{"compound": "WGeSi", "system": "(001) film, about 12 Å thick ({101} on the underlying tetragonal axes), with Ti for the outermost Ge", "method": "GGA-PBE", "E_vac − EF [eV]": 3.05}
{"compound": "Pb3SiC2", "system": "neutral Pb-on-Si antisite defect (Pb_Si) in a sheet, cell size N_atoms = 24", "method": "GGA-PBE", "remark": "doubtful", "E_vac − EF [eV]": 4.12}
{"compound": "VSe", "system": "(11-20)-oriented slab, ~7 Å thick, outermost Se replaced by S", "method": "GGA-PBE", "E_vac − EF [eV]": 4.39}
{"compound": "NiPtGe2", "space_group": "P21/m", "system": "(010) facet, slab thickness = 5.4 Å", "method": "GGA-PBEsol", "E_vac − EF [eV]": 4.74}
{"compound": "Ag", "space_group": "Fm-3m", "system": "(001) surface, 14.2 Å film", "method": "GGA-PBEsol", "E_vac − EF [eV]": 4.44, "lab value": "work function = 4.64 eV (fcc, single crystal, (001) face)"}
{"compound": "TiS2", "space_group": "P-3m1", "system": "ultrathin sheet, 3L", "method": "r²SCAN", "E_vac − EF [eV]": 5.92}
{"compound": "HfSeTe", "system": "P incorporated on the Se sublattice (P_Se) in a sheet, +2.4% in-plane biaxial strain, 12.5% P doping", "method": "r²SCAN", "E_vac − EF [eV]": 5.72}
{"compound": "La", "system": "(0001)-oriented slab, with a thickness of about 9 Å", "method": "DFT-LDA", "E_vac − EF [eV]": 3.40}
{"compound": "Ta3Ti", "space_group": "Cmmm", "system": "(010) surface, 4.7 Å film", "method": "GGA-PBE", "E_vac − EF [eV]": 4.50}
{"compound": "SnO", "system": "N substituting for O in a sheet, 1 in 18", "method": "DFT-LDA", "E_vac − EF [eV]": 4.95}
{"compound": "CdI2-type CoO2", "system": "ultrathin sheet, 5L", "method": "PBE+D3(BJ)", "E_vac − EF [eV]": 7.64}
{"compound": "C54-TiSi2", "system": "(010) facet, slab thickness = 10.2 Å", "method": "GGA-PBE", "E_vac − EF [eV]": 4.60, "lab value": "TiSi2 (Fddd): work function = 4 eV (approximate mid-value of reported values)"}